Calculations on ZrNi₄Ga (space group F4̄3m, #216) with DFT (r2SCAN) yield a reflectance at 450 nm of 54 %, a reflectance at 550 nm of 51 %, a reflectance at 633 nm of 56 % and a reflectance at 650 nm of 57 %.

Calculations on Sc₃Au₂Sn (space group Cmmm, #65) with DFT (r2SCAN) yield a reflectance at 450 nm of 46 %, a reflectance at 550 nm of 43 %, a reflectance at 633 nm of 46 % and a reflectance at 650 nm of 46 %.

Calculations on TaW4Cr (space group P4/mmm) with DFT (r2SCAN) yield a reflectance at 450 nm of 55 %, a reflectance at 550 nm of 56 %, a reflectance at 633 nm of 56 % and a reflectance at 650 nm of 57 %.

With DFT (r2SCAN), we obtain for Pt₄GaSb (space group P4/mmm, #123) a reflectance at 450 nm of 55 %, a reflectance at 550 nm of 60 %, a reflectance at 633 nm of 61 % and a reflectance at 650 nm of 61 %.

With DFT (r2SCAN), we obtain for Zr₄InC₂As (space group P6̄m2, #187) a reflectance at 450 nm of 41 %, a reflectance at 550 nm of 45 %, a reflectance at 633 nm of 48 % and a reflectance at 650 nm of 48 %.

With DFT (r2SCAN), we obtain for NiPt₂ (space group P3̄m1, #164) a reflectance at 450 nm of 66 %, a reflectance at 550 nm of 70 %, a reflectance at 633 nm of 71 % and a reflectance at 650 nm of 72 %.

Calculations on Zr4FeCo3 (space group I4/mmm) with DFT (r2SCAN) yield a reflectance at 450 nm of 50 %, a reflectance at 550 nm of 49 %, a reflectance at 633 nm of 50 % and a reflectance at 650 nm of 49 %.

Calculations on Sr2Ir3 (space group Cmce) with DFT (r2SCAN) yield a reflectance at 450 nm of 52 %, a reflectance at 550 nm of 52 %, a reflectance at 633 nm of 53 % and a reflectance at 650 nm of 53 %.

With DFT (r2SCAN), we obtain for Sr₃Ni₂Ga₃ (space group C2/m, #12) a reflectance at 450 nm of 50 %, a reflectance at 550 nm of 56 %, a reflectance at 633 nm of 55 % and a reflectance at 650 nm of 57 %.

With DFT (r2SCAN), we obtain for YNi₂Ga₂ (space group I4/mmm, #139) a reflectance at 450 nm of 42 %, a reflectance at 550 nm of 51 %, a reflectance at 633 nm of 57 % and a reflectance at 650 nm of 58 %.

With DFT (r2SCAN), we obtain for Hf₅ZrAl₃ (space group P6₃/mcm, #193) a reflectance at 450 nm of 51 %, a reflectance at 550 nm of 49 %, a reflectance at 633 nm of 48 % and a reflectance at 650 nm of 49 %.

With DFT (r2SCAN), we obtain for Pd₂AsTe (space group P6̄m2, #187) a reflectance at 450 nm of 62 %, a reflectance at 550 nm of 69 %, a reflectance at 633 nm of 71 % and a reflectance at 650 nm of 72 %.